TaWTe4 (space group P-6m2), neutral W vacancy, 24-atom cell; PBE; mean density of states in a window of roughly ±0.4 eV centred on E<sub>F</sub> 0.676 states/eV per atom
TaNbCN (space group R3m), (11-20) surface, 4.7 Å film; PBE; mean nearest-neighbor separation 2.144 Å; vertical distance between the film's topmost and bottommost nuclei 3.191 Å; shortest interatomic distance d<sub>min</sub> 2.079 Å
(11-20)-oriented ilmenite-type SnMgO<sub>3</sub> surface (space group R-3), slab thickness = 5.2 Å; PBE+D3; calculated direct band gap 2.095 eV
GaAl3O6 (space group Cm), neutral Al vacancy (site 2 of 3), 30-atom cell; PBE; M<sub>tot</sub> per cell 2.997 μ_B; maximum local spin moment 0.424 μ_B
ordered AlP<sub>0.75</sub>Sb<sub>0.25</sub> (space group Cm); LAK (remark: doubtful: it includes the strain energy of another functional's geometry); E<sub>f</sub> -0.6 eV atom⁻¹
InAl2P3 (space group Pmm2), neutral P vacancy (site 4 of 4), 24-atom cell; r2SCAN (remark: doubtful); M<sub>tot</sub> per cell 0.494 μ_B; maximum local spin moment 0.030 μ_B
ordered In<sub>0.6</sub>Al<sub>0.4</sub>As (space group Imm2); PBE (remark: doubtful: the gap is so narrow that the bands may be inverted); hole effective mass (harmonic mean over directions) 0.357 m0
monoclinic GePbN2O (space group Cm); mBJ (remark: doubtful); hole effective mass (harmonic mean over directions) 1.943 m0
Ge<sub>3</sub>STe<sub>2</sub> (space group Cm); PBEsol; lattice parameter a 7.202 Å; b lattice parameter 4.042 Å; c-axis lattice parameter 9.785 Å; ρ 5.891 g/cm³; mean nearest-neighbor separation 2.666 Å; conventional unit cell angle β 90.95 degrees
AlGa<sub>2</sub>AsSb<sub>2</sub> (space group P3m1), silicon substitutional on aluminum (Si<sub>Al</sub>), sublattice concentration 1/4; MS2; calculated HOMO-LUMO gap 0.000 eV
Ti<sub>2</sub>CN (space group R-3m), oxygen substitutional on carbon (O<sub>C</sub>), doped with 25% oxygen; PBE; mean density of states in a window of roughly ±0.4 eV centred on E<sub>F</sub> 0.355 states/eV per atom
L12 NiPt3 (space group Pm-3m), Mn substituting for Ni, 1 in 8; PBEsol (remark: doubtful); energy of substitution -1.0 eV